We ran GGA-PBEsol on FeGe3 [#2] and found that its computed gap between filled and empty levels is 0.000 eV.
When Mn on the Sn site in stannite-type Cu2HgSnTe4 (1/4 substitution) is calculated with HSEsol (remark: doubtful: the moment doesn't fit the electron count, so bands are partly filled on this k-mesh), the computed gap between filled and empty levels is 0.000 eV, the net spin moment of the cell is 3.75 μB and the largest spin moment on one atom is 4.361 μB.
We ran DFT-LDA on a neutral N vacancy (site 6 of 6) in Sc3AlN4 [P2/m] (32-atom cell) and found that its computed gap between filled and empty levels is 0.000 eV.
We ran r2SCAN meta-GGA on MnPt3O6 [#65] (remark: not the ground state) and found that its computed gap between filled and empty levels is 0.131 eV.
We ran HSE06 hybrid DFT on a neutral N vacancy (site 1 of 2) in La3Si2N3O4 [I-4m2] (48-atom cell) and found that its computed gap between filled and empty levels is 0.000 eV.
We ran r2SCAN meta-GGA on Cu substituting for V in tetragonal LaVO4 [I41/amd] (1 in 6) and found that its computed gap between filled and empty levels is 0.190 eV.
When a neutral Se-on-Sn antisite defect (site 2 of 4) in Sn4GeS4Se6 [#156] (supercell of 45 atoms) is calculated with rVV10, the computed gap between filled and empty levels is 0.080 eV.
We ran SG4 on Ga3As2Sb [P21] and found that its computed gap between filled and empty levels is 0.059 eV.
When N on the O site in GaAlO2 [#166] (1/14 substitution) is calculated with r2SCAN meta-GGA, the computed gap between filled and empty levels is 0.000 eV.
When substitutional Pd (site 1 of 2) in Ge-III (1/48 substitution) is calculated with HSE06 hybrid DFT, the computed gap between filled and empty levels is 0.170 eV.
We ran TASK on a neutral Sb self-interstitial in Al8P6AsSb [#38] (supercell of 32 atoms) and found that its computed gap between filled and empty levels is 0.000 eV.
When In3Ga3As4Sb2 [#6] is calculated with rev-vdW-DF2, the computed gap between filled and empty levels is 0.000 eV.